crystal, case, functional, remark, result
SiHCl3* → SiHCl2* + Cl* on the Si-terminated CoSi2(111) surface with 0.7 iPr-DAD/nm² preadsorbed, "1.49 nm² cell, iPr-dad: 1,4-diisopropyl-1,4-diazabutadiene", harmonic transition-state theory on optB88-vdW//rev-vdW-DF2, the same calculation in rev-vdW-DF2 missed its lab check on clean surfaces' barriers, "log10 of the forward rate constant in s⁻¹ (200 °C) 4.1; log10 of the forward rate constant in s⁻¹ (300 °C) 5.5; log10 of the forward rate constant in s⁻¹ (400 °C) 6.4; log10 of the backward rate constant in s⁻¹ (300 °C, per site at unit coverages) -1.8; log10 of the reaction probability per collision from the gas (300 °C, if the layer doesn't block it) -5.1"
clean (001) face of HfO2 in the monoclinic phase, "surface Hf atom (bonded to 5 O, and to O of the adsorbate; 0.8 Å below the adsorbate-free surface's top heavy atom) beside adsorbed atomic O, areal coverage of 0.95 per square nanometer", PBEsol ΔSCF on r²SCAN+rVV10 geometries, "its lab check passed, but had no case like this; the surface is metastable, as it has a lower form; its calibration, in a metal, may not carry over; less sure for a transition metal in a compound", "core-level Hf 4f7/2 binding energy (from the vacuum level of the adsorbate-free surface, calibrated to one measured line) 21.89 eV"
pristine Si(100) in the p(2×2) asymmetric-dimer structure, "band of the symmetric N-C stretch of CH3 bonded to N (mixed with the rock of CH3 bonded to N; the higher in wavenumber of 2 such; 2 modes per cell) at the reacting site after the step HfCp(NMe2)3 → Hf(C5H5)(NMe2)2* + NMe2*, 1.2 nm² per periodic cell", PBEsol, the product may have lower forms, mean length of the stretching bonds 1.447 Å
Hf2Si2O5N2 in the amorphous state, "one He atom, at one cell's bottleneck, in a ring of 2 Hf, 2 Si, 1 N and 3 O atoms, centred 1.87 Å from the nearest atom of the undisturbed glass, closest contact He to O 2.06 Å, at the transition state", r²SCAN+rVV10, a learned potential made the glass, Bader charge of He -0.05 e; largest displacement of an atom of the glass 0.22 Å; strain energy of the glass 0.23 eV